DFT results

r2SCAN gives the beta-magnesium silicide (111) surface a specific surface energy of 0.67 J/m².
r2SCAN predicts that the La3NiPt (10-11) surface (space group R3, No. 146) (spin polarisation off) has a specific surface energy of 0.81 J/m².
r2SCAN gives the (10-1) surface of CaY2Te4 (space group P2/m) a specific surface energy of 0.40 J/m².
r2SCAN gives the Cd2SeS (11-20) surface (space group P3m1, No. 156) a specific surface energy of 0.36 J/m².
r2SCAN+rVV10 gives the Zr4PbC2 (023) surface (space group Cmcm, No. 63) a specific surface energy of 1.92 J/m².
r2SCAN gives the (041) surface of Sc3Ir2Ge3 (space group Cmcm) a specific surface energy of 1.34 J/m².
PBEsol gives the (211) surface of Zr2N (space group P42/mnm) a specific surface energy of 2.28 J/m².
r2SCAN gives the Ca4Mg3H14 (11-22) surface (space group P-62m, No. 189) a specific surface energy of 0.69 J/m².
r2SCAN+rVV10 predicts that the Pb4Sn11WTe16 (10-1) surface (space group I4/mmm, No. 139) has a specific surface energy of 0.36 J/m².
r2SCAN predicts that the magnesium hafnate (0001) surface (space group R-3, No. 148) has a specific surface energy of 1.07 J/m².
PBEsol gives the Pd13Al2 (201) surface (space group C2/m, No. 12) a specific surface energy of 1.65 J/m².
r2SCAN predicts that the ZrNbO4F (012) surface (space group P2221, No. 17) has a specific surface energy of 0.81 J/m².
LDA predicts that the HfAl4C4 (0001) surface (space group P-3m1, No. 164) has a specific surface energy of 1.31 J/m².
r2SCAN predicts that the CdBeS2 (120) surface (space group Pna21, No. 33) has a specific surface energy of 0.50 J/m².
r2SCAN gives the TiVO3 (10-14) surface (space group R3c, No. 161) (remark: may be polar) a specific surface energy of 1.71 J/m².
r2SCAN+rVV10 gives the Ca3Ag3Zn8 (121) surface (space group Immm, No. 71) a specific surface energy of 1.17 J/m².
r2SCAN+rVV10 predicts that the zirconium pentatelluride (010) surface (space group Cmcm, No. 63) has a specific surface energy of 0.14 J/m².
RPBE predicts that the Ni2CuB (20-1) surface (space group C2/m, No. 12) (spin polarisation off) has a specific surface energy of 1.59 J/m².
r2SCAN gives the Zr4PdCu3 (001) surface (space group Pmm2, No. 25) a specific surface energy of 1.53 J/m².
r2SCAN predicts that the hafnium (111) surface (space group Fm-3m, No. 225) has a specific surface energy of 1.81 J/m².
r2SCAN+rVV10 gives the Hg2CdTe3 (101) surface (space group Cc, No. 9) a specific surface energy of 0.30 J/m².
r2SCAN gives the Re2Al (110) surface (space group I4/mmm, No. 139) a specific surface energy of 2.83 J/m².
r2SCAN+rVV10 predicts that the yttrium tritelluride (010) surface (space group Cmcm, No. 63) has a specific surface energy of 0.19 J/m².
r2SCAN gives the monoclinic double perovskite strontium gadolinium tantalate (11-1) surface a specific surface energy of 1.17 J/m².